Simulation summary

[DFT (PBEsol)] A15 GaMo3, Zn-on-Ga substitution, 1 of 8 replaced: substitution energy = 0.7 eV
[DFT (PBE)] lautite (CuAsS) [Pnma], Ni substituting for Cu, 1 in 8: substitution energy = 0.0 eV
[MACE-MPA-0 (machine-learned potential)] AcN [P63mc], Ge-on-N substitution, 1 of 24 replaced: substitution energy = 2.4 eV
[DFT (PBEsol)] NbVAs2Cl2 [P2/m], Ru-on-Nb substitution, 1 of 4 replaced: substitution energy = 1.3 eV
[DFT-LDA] Cd2AgCCl [Pm], Hg-on-Ag substitution, 1 of 6 replaced (remark: doubtful: it includes the strain energy of another functional's geometry): substitution energy = 0.3 eV
[DFT (PBE)] NbTa5N6 [Cm], Zr-on-Ta substitution (site 4 of 4), 1 of 10 replaced (remark: doubtful: it includes the strain energy of another functional's geometry): substitution energy = -1.2 eV
[r2SCAN meta-GGA] Al3Ti [C2/m], Ta-on-Ti substitution, 1 of 8 replaced (remark: doubtful: it includes the strain energy of another functional's geometry): substitution energy = 0.6 eV
[DFT (PBEsol)] vacancy-ordered double perovskite Rb2PtCl6 [Fm-3m], Cs substituting for Rb, 1 in 8 (remark: doubtful): substitution energy = -0.1 eV
[DFT (PBE)] half-Heusler PtYSb, Sc-on-Y substitution, 1 of 8 replaced: substitution energy = 0.2 eV
[LAK] TaN [P63/mmc], P-on-N substitution, 1 of 18 replaced (remark: doubtful: it includes the strain energy of another functional's geometry): substitution energy = 4.0 eV
[SevenNet-0 (machine-learned potential)] CoPdNiSi6 [P3m1], Ru substituting for Ni, 1 in 4: substitution energy = -0.3 eV
[rSCAN] Ge3Si3N8 [R3], O substituting for N (next to 3 Si), 1 in 16 (remark: doubtful: it includes the strain energy of another functional's geometry): substitution energy = 0.8 eV
[r2SCAN meta-GGA] corundum-type In2O3 [R-3c], Zr substituting for In, 1 in 12: substitution energy = -4.0 eV
[DFT (PBE)] Ruddlesden–Popper Ti2Sr3O7 [I4/mmm], Ca-on-Sr substitution (12-fold site), 1 of 6 replaced: substitution energy = 0.3 eV
[DFT-LDA] Ti3WO8 [Cmmm], vanadium-on-Ti substitution (site 1 of 2), 1 of 6 replaced (remark: doubtful: it includes the strain energy of another functional's geometry): substitution energy = 1.9 eV
[DFT (PBE)] In2PSb [R3m], S substituting for P, 1 in 7: substitution energy = -0.2 eV
[PW91] Al5CuW2 [Cmmm], Ni-on-Cu substitution, doped at 1 in 4, biaxially strained by +1.6% in the (110) plane (remark: doubtful: it includes the strain energy of another functional's geometry): substitution energy = 0.0 eV
[DFT-LDA] GaInS2 [R3m], Cd-on-In substitution, 1 of 7 replaced (remark: doubtful: it includes the strain energy of another functional's geometry): substitution energy = 1.0 eV
[DFT (PBE)] Sn2S3Se [Ima2], Ga-on-Sn substitution (next to 4 S and 2 Se), 1 of 8 replaced: substitution energy = 0.7 eV
[SevenNet-l3i5 (machine-learned potential)] GeSnO4 [Cmmm], P-on-O substitution (next to 2 Ge and 1 Sn), 1 of 16 replaced: substitution energy = 5.1 eV
[DFT (PBEsol)] cubic Laves phase W2Hf, Re-on-W substitution, 1 of 16 replaced (remark: doubtful: it includes the strain energy of another functional's geometry): substitution energy = -0.6 eV
[r2SCAN meta-GGA] alpha-PbO2-type GeO2, N-on-O substitution, 1 of 16 replaced: substitution energy = 4.2 eV
[DFT-LDA] LiRh2Si2 [P4/mbm], Sb substituting for Si, 1 in 12 (remark: doubtful: it includes the strain energy of another functional's geometry): substitution energy = 2.0 eV
[DFT (PBEsol)] Ga5PAs4 [Cm], Hg-on-Ga substitution (site 3 of 5), 1 of 15 replaced: substitution energy = 1.5 eV